Computed values

IrSc3O [R-3c]; DFT-PBEsol; ΔHf -1.71 eV atom⁻¹
Ni2TiSi6 [Immm], -1% biaxial strain parallel to (010); DFT-PBEsol; average volume per atom 13.8 Å³/atom
ScPd5In2 [I4/mmm]; DFT (LDA) (remark: doubtful: it includes the strain energy of another functional's geometry); ΔHf -0.68 eV atom⁻¹
MgBe2S3 [Cc]; SCAN; optical absorption threshold at 10 per micron 5.415 eV; power reflection coefficient at 589 nm 15.08 %; n(589 nm) 2.270; k at 589 nm 0.000; n(193 nm) 3.665; k at 193 nm 1.068
half-Heusler NiTiGe, +2.4% uniaxial strain parallel to [111]; HSEsol; calculated band gap Eg 0.79 eV
ordered Mg0.4Hg0.6Te [I-4m2]; DFT-PBEsol; stiffness matrix element C33 47.14 GPa; stiffness matrix element C44 17.39 GPa; polycrystalline Poisson's ratio ν (Hill average) 0.353; aggregate compressional wave velocity VP 2.996 km s⁻¹; transverse acoustic velocity vT in polycrystalline form 1.429 km s⁻¹; Debye temperature from elastic wave velocities 147.5 K
ScAlO3 [P63/mmc]; MACE-MPA-0 (machine-learned potential) (remark: without LO-TO splitting); maximum zone-center phonon frequency (no LO-TO splitting) 714 cm⁻¹
Pb2Mg6Se4Te3S [Fmm2], -3% biaxial strain in the (001) plane, other dimensions held; GLLB-SC; calculated band gap Eg 2.33 eV
NbRb3SeTe3 [R3m]; DFT-PBEsol; conduction-band effective mass 0.96 mₑ
V2Fe2O7 [C2/c]; hybrid DFT (HSE06); total magnetic moment per atom 0.73 μ_B/atom
Al3AgCo2 [P3m1]; SevenNet-0 (machine-learned potential) (remark: without LO-TO splitting); maximum zone-center phonon frequency (no LO-TO splitting) 371 cm⁻¹
WMnCaO6 [P312]; DFT (r2SCAN); average volume per atom 12.3 Å³/atom